{"formula": "α-AlF3(01-12) at its fivefold site", "case": "reaction Al* + 3 F* + 3 HI(g) → Al vacancy + AlI3(g) + 3 HF(g) at a top Al atom (originally bonded to 5 F), 1.92 nm² cell", "xc": "rev-vdW-DF2//r²SCAN+rVV10", "remark": "r2SCAN+rVV10 missed its lab check on which materials etch", "energy of the overall reaction per atom removed [eV]": 5.77}
{"formula": "MgF2 bulk phase", "sg": "P42/mnm", "case": "etch reaction MgF2(s) + Hacac(g) → MgF(acac)(g) + HF(g)", "xc": "HSE06-D3(BJ)//r²SCAN+rVV10", "remark": "only r2SCAN+rVV10 has a lab check's verdict", "energy of the overall reaction per atom removed [eV]": 3.33}
{"formula": "bulk Cu", "sg": "Fm-3m", "case": "etch reaction Cu(s) + 2 HCl(g) + 2 pyridine(g) → CuCl2(py)2(g) + H2(g) (py = pyridine)", "xc": "r²SCAN+rVV10", "energy of the overall reaction per atom removed [eV]": -0.88}
{"formula": "bare bixbyite In2O3(111)", "case": "reaction In* + 3 HCl(g) + CO(g) → In vacancy holding 3 H + InCl3(CO)(g) at a top In atom (originally bonded to 5 O), 1.78 nm² cell", "xc": "rev-vdW-DF2//r²SCAN+rVV10", "remark": "not checked against measurements; the last uptake includes an O atom's return to its site", "energy of the overall reaction per atom removed [eV]": -1.58}
{"formula": "5-coordinated surface site of ScF3 (100)", "case": "reaction Sc* + 3 F* + 3 HCOOH(g) → Sc vacancy + Sc(HCOO)3(g) + 3 HF(g) at a top Sc atom (originally bonded to 5 F), 1.62 nm² supercell", "xc": "ωB97M-V//r²SCAN+rVV10", "remark": "r2SCAN+rVV10 missed its lab check on which materials etch; the vacancy's form may be peculiar to r2SCAN+rVV10", "energy of the overall reaction per atom removed [eV]": 5.03}
{"formula": "amorphous HfO2 with 6.7×10¹⁴ F atoms/cm²", "case": "reaction Hf* + 4 F* + 2 SiH4(g) → Hf vacancy + HfH2F2(g) + 2 SiH3F(g) at a top Hf atom (originally bonded to 5 F and 1 O), 1.19 nm² supercell", "xc": "HSE06-D3(BJ)//r²SCAN+rVV10", "remark": "r2SCAN+rVV10 missed its lab check on which materials etch; one patch of a glass that a learned potential made; the surface is metastable, as it has a lower form", "energy of the overall reaction per atom removed [eV]": 6.09}
{"formula": "amorphous Al2O3 with 7.2×10¹⁴ F atoms/cm²", "case": "reaction Al* + 3 F* + 3 Si(CH3)3(OCH3)(g) → Al vacancy + Al(OCH3)3(g) + 3 SiF(CH3)3(g) at a top Al atom (originally bonded to 2 O and 2 F), 1.11 nm² supercell", "xc": "HSE06-D3(BJ)//r²SCAN+rVV10", "remark": "r2SCAN+rVV10 missed its lab check on which materials etch; one patch of a glass that a learned potential made; the surface is metastable, as it has a lower form", "energy of the overall reaction per atom removed [eV]": 3.16}
{"formula": "amorphous-phase AlOF", "case": "reaction Al* + 3 F* + 2 HCl(g) → Al vacancy + AlFCl2(g) + 2 HF(g) at a top Al atom (originally bonded to 4 F and 2 O), reconstructed surface, 1.39 nm² cell", "xc": "HSE06-D3(BJ)//r²SCAN+rVV10", "remark": "r2SCAN+rVV10 missed its lab check on which materials etch; one site of one small amorphous model", "energy of the overall reaction per atom removed [eV]": 5.59}
{"formula": "beta-ZrF4 (100)", "case": "reaction Zr* + 4 F* + 3 NH3(g) → Zr vacancy + ZrF(NH2)3(g) + 3 HF(g) at a top Zr atom (originally bonded to 6 F), 1.54 nm² supercell", "xc": "RPBE//r²SCAN+rVV10", "remark": "r2SCAN+rVV10 missed its lab check on which materials etch", "energy of the overall reaction per atom removed [eV]": 4.51}
{"formula": "YF3 bulk phase", "sg": "Pnma", "case": "etch reaction YF3(s) + 2 Hacac(g) → YF(acac)2(g) + 2 HF(g)", "xc": "rev-vdW-DF2//r²SCAN+rVV10", "remark": "only r2SCAN+rVV10 has a lab check's verdict", "energy of the overall reaction per atom removed [eV]": 3.07}
{"formula": "beta-ZrF4 (100)", "case": "reaction Zr* + 4 F* + 3 SiCl4(g) → Zr vacancy + ZrFCl3(g) + 3 SiFCl3(g) at a top Zr atom (originally bonded to 6 F), 1.54 nm² supercell", "xc": "r²SCAN+rVV10", "remark": "this method missed its lab check on which materials etch", "energy of the overall reaction per atom removed [eV]": 2.41}
{"formula": "(111)-oriented SrF2 surface", "case": "reaction Sr* + 2 F* + 2 H(Me2amd)(g) → Sr vacancy + Sr(Me2amd)2(g) + 2 HF(g) (Me2amd = N,N'-dimethylacetamidinate) at a top Sr atom (originally bonded to 7 F), 1.29 nm² supercell", "xc": "HSE06-D3(BJ)//r²SCAN+rVV10", "remark": "r2SCAN+rVV10 missed its lab check on which materials etch", "energy of the overall reaction per atom removed [eV]": 7.38}
{"formula": "HfF4(100)", "case": "reaction Hf* + 4 F* + H(Me2amd)(g) → Hf vacancy + HfF3(Me2amd)(g) + HF(g) (Me2amd = N,N'-dimethylacetamidinate) at a top Hf atom (originally bonded to 6 F), 1.52 nm² cell", "xc": "RPBE//r²SCAN+rVV10", "remark": "r2SCAN+rVV10 missed its lab check on which materials etch", "energy of the overall reaction per atom removed [eV]": 1.26}
{"formula": "(0001)-oriented LaF3 surface", "case": "reaction La* + 3 F* + 2 NH3(g) → La vacancy + LaF3(NH3)2(g) at a top La atom (originally bonded to 9 F), 1.33 nm² supercell", "xc": "ωB97M-V//r²SCAN+rVV10", "remark": "not checked against measurements", "energy of the overall reaction per atom removed [eV]": 4.68}
{"formula": "Ga2O3 bulk phase", "sg": "C2/m", "case": "etch reaction 1/2 Ga2O3(s) + 3 HCl(g) + TMEDA(g) → GaCl3(TMEDA)(g) + 1.5 H2O(g) (TMEDA = tetramethylethylenediamine)", "xc": "HSE06-D3(BJ)//r²SCAN+rVV10", "remark": "only r2SCAN+rVV10 has a lab check's verdict", "energy of the overall reaction per atom removed [eV]": -1.72}
{"formula": "(01-12)-oriented InF3 surface", "case": "reaction In* + 3 F* + Ga(NMe2)3(g) → In vacancy + InF2(NMe2)(g) + GaF(NMe2)2(g) at a top In atom (originally bonded to 6 F), 1.17 nm² supercell", "xc": "RPBE//r²SCAN+rVV10", "remark": "r2SCAN+rVV10 missed its lab check on which materials etch", "energy of the overall reaction per atom removed [eV]": 2.87}